Calculated properties

When cobalt substituting for tungsten next to one hydrogen adatom in free-standing monolayer 2H-WS2 is calculated with HSE06 (remark: a hybrid suits the metal reservoir poorly; a lower bound, as the guest's own compounds aren't counted; not checked against measurements), the W-rich formation energy of the neutral defect, with Co and H chemical potentials set by hcp Co and gaseous H2 is 3.96 eV and the S-rich formation energy of the neutral defect, with Co and H chemical potentials set by hcp Co and gaseous H2 is 1.22 eV.
When the gas-phase reaction CuCp(PF3) → CuCp + PF3 is calculated with CCSD(T)//PBE0-D3(BJ), the bond dissociation enthalpy, ΔH_298 is 195.1 kJ/mol.
When COH* → OH* + C* on Co/Si-terminated CoSi(100) is calculated with rev-vdW-DF2, the C-O separation at the saddle point for the dissociating bond is 2.11 Å, the absolute value of the transition-state imaginary frequency, frozen slab is 237 1/cm, the net charge on the adsorbate at the saddle point (Bader partitioning) is -2.01 e and the E_ZPE(TS) − E_ZPE(IS) is -0.07 eV.
When gaseous WO2Cl2⁻ (doublet, anion of: dichlorodioxotungsten) is calculated with ωB97X-D3(BJ), the charge on the W atom from Hirshfeld population analysis (HPA) is 0.51 e, the Hirshfeld partial charge on each oxygen atom is -0.43 e, the Hirshfeld partial charge on each chlorine atom is -0.32 e, the spin population (Hirshfeld) of the tungsten atom is 0.80, the Hirshfeld spin population on each O atom is 0.01 and the Hirshfeld spin population on each Cl atom is 0.09.
We ran one-shot HSE06 on r²SCAN+rVV10 orbitals and geometries on a free-standing cubic (P-43m) ZrO2(111) slab with 5 cation layers (at +3% biaxial strain, bare, held to its symmetry) (remark: not checked against measurements; keeps its phase only while its symmetry is held; the k-mesh can miss a band edge) and found that its ionisation energy of the positively polarised face is 7.41 eV, its VBM depth below the vacuum level of the negative polar face is 7.32 eV, its electron affinity of the positive polar surface is 2.27 eV, its electron affinity (negative polarization face) is 2.18 eV and its calculated VBM–CBM gap (counting any surface states) is 5.14 eV.
We ran BEEF-vdW + harmonic transition-state theory on rescaled rev-vdW-DF2 geometries and vibrations on inward migration of atomic sulfur at the (111) surface of iridium (θ_S = 1.7 atoms/nm², lowest surface minimum → lowest subsurface minimum ≤ 2.15 Å deep) (remark: not checked against measurements) and found that its log₁₀[k(200 °C)/s⁻¹] is -30.5, its log₁₀[k(300 °C)/s⁻¹] is -23.0 and its log₁₀[k(400 °C)/s⁻¹] is -17.6.
We ran r2SCAN on N on O's site in amorphous In-Ga-Zn oxide (In:Ga:Zn = 1:3:2) (at an O site originally bonded to Ga at 1.84 Å, Zn at 1.98 Å, Ga at 2.01 Å, Zn at 2.16 Å) (remark: a learned potential made the glass; not checked against measurements, and a related check on crystals missed; a single hole may be bound too weakly; one site in one model) and found that its effective correlation energy U is -0.44 eV.
When the reaction O-H* + HfCl4 → O-HfCl3* + HCl at a full inhibitor layer of methanesulfonic acid (bound by MeSO3H + OH* → CH3SO3* + H2O; 3.4 per nm²) on non-crystalline SiO2 with 4.1 surface OH groups per square nanometer (supercell area of 1.45 nm²) is calculated with ωB97M-V//r²SCAN+rVV10 (remark: not checked against measurements; one patch of a glass that a learned potential made; the slab has a lower form), the apparent activation energy relative to the separated reactants is 0.23 eV, the activation energy Ea referenced to the adsorbed state is 1.74 eV, the transition-state energy difference between the inhibited and uninhibited surfaces (inhibited − uninhibited, each at its best site) is 0.95 eV, the energy change of reaction from isolated reactants to adsorbed products is 0.12 eV and the reaction energy from the separated reactants to the separated products is -0.43 eV.
We ran r²SCAN+rVV10//rev-vdW-DF2 on an adlayer of NH3 on Si-terminated hexagonal MoSi2(10-11) (1.07 nm² cell) (remark: not checked against measurements) and found that its average chemisorption or physisorption energy per adsorbate at 0.9 per nm², negative if bound is -1.10 eV.
We ran r2SCAN on an O atom (bonded to 2 In, 1 Ga and 1 Zn; 3.87 Å from the defect) at an O vacancy holding one H (charge -1; as H on metal; the missing O was bonded to 1 In, 1 Ga and 2 Zn; nearest metals Zn at 1.6 Å, Zn at 1.9 Å, Ga at 2.2 Å, In at 2.6 Å and Ga at 3.0 Å) in amorphous InGaZnO4 (cooled at 3 K/ps) (remark: not checked against measurements; a learned potential made the glass; metals trap two of the electrons, and in HSE06 such forms are almost never as stable as charge +1; without the cell's charged background, about 0.2 eV higher per unit of positive charge; with the core hole its sign may differ) and found that its initial-state oxygen 1s core-electron binding energy minus its mean value in the film without defects is 0.31 eV and its initial-state contribution to the O 1s binding energy shift, referenced to the same atom with no defect present is -0.04 eV.
When aqueous [Bi(C6H5O7)(H2O)4] (capped trigonal prismatic, singlet, ligand bound by 1 alcohol O and 2 carboxyl O, protonated at carboxyl O; ligand, in any protonation state: citrate) is calculated with B3LYP-D4/C-PCM with 12 explicit outer waters, the mean bond length from Bi to the ligand's alcohol O is 2.268 Å, the average Bi–O bond distance for coordinated carboxy groups is 2.337 Å, the ⟨r(Bi–OH2)⟩ is 2.596 Å, the nHB donated to outer-shell waters is 8 and the number of H-bonds accepted from outer-shell waters is 9.
When a Zn atom (bonded to 3 O; 3.41 Å from the defect) at interstitial H (charge -1; as H on metal; nearest metals Ga at 1.7 Å, In at 1.9 Å, Zn at 2.7 Å, In at 3.1 Å and Zn at 3.2 Å) in amorphous In-Ga-Zn-O (In:Ga:Zn = 1:1:2) is calculated with r2SCAN (remark: such values missed their lab check; a learned potential made the glass; usually not the lowest form at this charge), the C_Q (e²qQ/h) of ⁶⁷Zn is 41.8 MHz and the electric-field-gradient (EFG) asymmetry η is 0.64.